trigonal NbTaSi2C4 (P3m1, #156) (-2.4% strain along the [11-20] axis, no transverse cell relaxation) was studied in optB88-vdW, where its density of states within about 0.2 eV of the Fermi energy equals 0.408 states/eV per atom, its strain-induced change in total energy equals 8.730 meV/atom and its axial stress under uniaxial loading (tensile positive) equals -9.467 GPa.

Within r2SCAN+rVV10, CuIn3P2Se2 (P-4m2) is found to have a cell volume per atom of 25 Å³ per atom.